Computed values

- rhombohedral TiGaCl6 in R3, isolated sheet, 1 layer thick: HSE06 electron affinity 4.9 eV
- tetragonal MgWO4 (magnesium tungsten oxide) in I4_1/amd, (110) face, 9.5 Å thick layer: LDA electron affinity 3.9 eV
- rhombohedral In4NP2As(11-20) slab in R3m, 8.2 Å thick layer: PBE electron affinity 4.4 eV
- trigonal MgHgZnTe3(11-20) slab in P3m1, 6.7 Å thick layer: HSE06@PBE electron affinity 3.4 eV
- PbSi2C3 in Imm2, (100) surface, 9.8 Å film: PBE electron affinity 4.8 eV
- matlockite-type BaFCl(100) slab, 8.9 Å thick layer: rev-vdW-DF2 electron affinity 1.7 eV
- orthorhombic ordered Si0.5Ge0.5(010) slab in Ama2, slab thickness 11.1 Å, H-passivated: HSE06@PBE electron affinity 3.3 eV
- BiSbSeTe2 in R3m, sheet, 2 layers: rSCAN (remark: doubtful) electron affinity 4.5 eV